Calculated properties

Crystal & System & Method & Result \\
\hline
adsorbed H atom on CO-precovered Rh(111), CO precoverage 9.9 × 10¹⁴ cm⁻² & 1.01 nm² cell & rev-vdW-DF2 & shortest H–Rh bond length between adsorbate and surface 1.85 Å \\
Al(C2H5)2(acac) adsorbed on Al/Rh-terminated RhAl(110) & acac: acetylacetonate & rev-vdW-DF2 & shortest H–Rh bond length between adsorbate and surface 1.96 Å; shortest C–Rh bond length between adsorbate and surface 2.18 Å; shortest O–Al bond length between adsorbate and surface 1.89 Å; shortest C–Al bond length between adsorbate and surface 2.54 Å; r_max(Al–C), adsorbate-internal bonds 1.97 Å; longest C-C bond length in the adsorbate 1.54 Å \\